{"compound": "Pb₂Cl₃F", "space_group": "P4̄m2", "method": "DFT (r2SCAN)", "magnetization M [μ_B/atom]": 0.0}
{"compound": "ordered Ta₀.₅Nb₀.₅OBr₂", "space_group": "P1", "method": "an independent-particle absorption spectrum (r²SCAN+D4, shifted to HSE06's gap)", "high-frequency dielectric constant ε∞ in the independent-particle approximation": 5.39, "calculated absorption onset relative to the band gap [eV]": 0.36}
{"compound": "La₄O₅Te", "space_group": "I4̄m2", "method": "hybrid DFT (HSE06)", "enthalpy of formation [eV/atom]": -3.3}
{"compound": "Y₄O₅S", "space_group": "P3̄m1", "method": "rev-vdW-DF2", "enthalpy of formation [eV/atom]": -3.6}